formula & system & method & remark & result \\
\hline
aqueous conversion of [Ta(C2H4O2)(OH)4]⁻ (distorted octahedral, singlet, ligand bound by 2 alcohol O) to [Ta(C2H5O2)(OH)5]⁻ (octahedral, singlet, ligand bound by 1 alcohol O, protonated at alcohol O) & balanced by liquid water; ligand, in any protonation state: ethylene glycol & LC-ωPBE-D3(BJ)/SMD//B3LYP-D4 with no outer waters & not checked against measurements & standard Gibbs free energy change at 25 °C 17.6 kJ/mol \\
free-standing (111) slab of nonpolar orthorhombic (Pbcn) Hf₀.₅Zr₀.₅O₂ with 5 cation layers & 1 HF adsorbed on each side of the slab per 48 Å² cell, Hf and Zr on alternating planes, indexed to a 4.9 × 5.7 × 5.2 Å bulk cell & r2SCAN on r2SCAN+rVV10 geometries & not checked against measurements; it may have no barrier to the lower form; only metastable & surface energy per unit area (mean of both faces, relative to the crystal and free HF at 0 K) 0.57 J/m²; E_rel w.r.t. monoclinic P21/c bulk and HF(g) at 0 K 279.3 meV per cation \\